First-principles data

[Stillinger-Weber (force field)] Zn3Cd2S2Te3 [R3m, no. 160], at 0.5 gigapascals: minimum optical phonon frequency ω_min at the Γ point (imaginary modes negative) = 36.40 1/cm
[DFT-r2SCAN] AcAgPH [P4/nmm, no. 129], [100]–[001] shear strain: +3.6%: mean nearest-neighbour distance = 2.613 Å, shortest H–neighbor distance in the first coordination shell = 2.562 Å, maximum distance from H to its first-shell neighbors = 2.621 Å
[PET-OMat-S (machine-learned potential)] cobalt digermanide (CoGe2) [Cmce, no. 64], (001) in-plane biaxial strain of -0.75%: strain energy = 1.090 meV atom⁻¹, avg. in-plane stress (+ = tension) = -1.629 GPa
[PET-OMAD-S (machine-learned potential)] Ca2RbKAsSb [P4mm, no. 99]: bulk modulus B = 20 GPa
[MACE-MPA-0 (machine-learned potential)] Ge4S7O [P1, no. 1] (remark: without LO-TO splitting): ω_max(Γ) = 683 1/cm
[DFT-r2SCAN] strontium bismuth tantalum oxide (Sr2BiTaO6) [C2/m, no. 12]: electron band mass = 0.50 m_e
[DFT-r2SCAN] SnGe [P63mc], +1% uniaxial strain along [0001]: volume = 28.9 A^3/atom
[DFT-r2SCAN] beryllium zinc telluride (BeZn3Te4) [P-43m, no. 215]: static relative permittivity = 10.0
[DFT-PBEsol] In3NaSb2Te2 [P-4m2, no. 115]: bulk modulus B = 30 GPa
[DFT-r2SCAN] Pb4SrSeS4 [Imm2, no. 44] (remark: doubtful): electron band mass = 0.40 m_e
[MS2] BiAl2SbTe4 [P2/m, no. 10]: theoretical E_gap = 0.00 eV
[PET-OMat-S (machine-learned potential)] magnesium zinc nitride (Mg2ZnN2) [I4/mmm, no. 139], at 8 gigapascals: volume = 11.4 A^3/atom